Calculated properties

| Compound | Space group | Case | expt. | Functional | Conduction band minimum below the vacuum level [eV] |
|---|---|---|---|---|---|
| hexagonal Zn2Mo3O8 | P63mc, no. 186 | (10-10) facet, 2 O termination above Zn2O2, from the bulk band edges | Zn2Mo3O8 (P63mc): electron affinity = 4.4 eV (film) | r2SCAN+U | 4.17 |
| trigonal SrGaGeH | P3m1, no. 156 | (01-11) facet, H termination above Ge, from the bulk band edges | - | DFT-r2SCAN | 3.24 |
| tetragonal Ba2Gd2O5 | P4mm, no. 99 | (100) facet, Ba2O2 termination above Gd2O3, from the bulk band edges | - | DFT-HSE06 | 0.50 |
| tetragonal Ba4Zr3S10 | I4/mmm, no. 139 | (001) facet, S termination above Ba, from the bulk band edges | - | DFT-HSE06 | 3.58 |
| monoclinic Ba2Sc2O5 | C2/c, no. 15 | (10-1) facet, ScO termination above O, from the bulk band edges | - | DFT-HSE06 | 1.41 |
| orthorhombic Ba4Ru3O10 | Cmce, no. 64 | (010) facet, O termination above Ba and RuO, from the bulk band edges | - | DFT-HSE06 | 1.65 |
| orthorhombic BiPS4 | Ibca, no. 73 | (112) facet, S termination above S, half a plane of S and 2 S, from the bulk band edges | - | DFT-HSE06 | 4.59 |
| Fe2BP3O12 | P63/m | (10-12) surface, ending in O over half a plane of O, half a plane of O, half a plane of O, P, P, Fe and 2 O, from the bulk band edges | - | DFT-HSE06 | 6.64 |
| HgCd4Se5 | R3m | (11-20) surface, ending in HgCd4Se5 over HgCd4Se5, from the bulk band edges | - | r2SCAN+rVV10 | 5.31 |
| orthorhombic TlTaS3 | Pnma, no. 62 | (101) facet, S termination above Tl, from the bulk band edges | - | DFT-r2SCAN | 5.04 |
| monoclinic Li2Sn(OH)6 | P21/c, no. 14 | (001) facet, H termination above O, from the bulk band edges | - | DFT-HSE06 | 1.53 |
| brownmillerite Ca2MnFeO5 | - | (001) facet, 2 O termination above O, from the bulk band edges | - | DFT-HSE06 | 3.62 |
| BaCoP2O7 | P-1 | (010) surface, ending in CoO2 over O, from the bulk band edges | - | DFT-HSE06 | 2.13 |
| rhombohedral MgRhF6 | R-3, no. 148 | (0001) facet, 3 F termination above Rh, from the bulk band edges | - | DFT-r2SCAN | 8.79 |
| SnGe2O6 | C2/c | (110) surface, ending in O over O and Sn, from the bulk band edges | - | DFT-HSE06 | 4.60 |
| tetragonal CaCl2 | - | (100) facet, Cl termination above Ca, from the bulk band edges | - | DFT-HSE06 | 1.94 |
| monoclinic SrVO3 | P21/m, no. 11 | (001) facet, O termination above Sr, from the bulk band edges | - | r2SCAN+U | 2.62 |
| Bi3Mn2Sb3O14 | R-3m | (01-12) surface, ending in half a plane of Bi2Sb2 over O, from the bulk band edges | - | r2SCAN+U | 2.27 |
| Sr2Sn(OH)8 | P21/c | (100) surface, ending in H (out of OH) over O, H, O (out of OH) and Sr, from the bulk band edges | - | DFT-r2SCAN | 1.80 |
| rhombohedral MgTi2(PO4)3 | R-3c, no. 167 | (11-26) facet, O (out of 4 O) termination above 2 O, O (out of P2O), 2 Ti, PO3, half a plane of Mg, 2 P (out of P2O), 3 O (out of 4 O) and O, from the bulk band edges | - | DFT-HSE06 | 4.88 |
| triclinic Cu3Cr4(PO4)6 | P-1, no. 2 | (010) facet, O termination above CrO2, from the bulk band edges | - | DFT-HSE06 | 4.69 |
| hexagonal Cs3B6H12Se4Br | P63mc, no. 186 | (11-20) facet, 2 H termination above Cs, from the bulk band edges | - | DFT-HSE06 | 0.26 |
| YCuHfS4 | Imma | (110) surface, ending in half a plane of Cu over YHfS4, from the bulk band edges | - | DFT-r2SCAN | 4.78 |
| monoclinic FeRuO4 | P21/c, no. 14 | (10-1) facet, 2 O termination above FeRu, from the bulk band edges | - | DFT-HSE06 | 6.57 |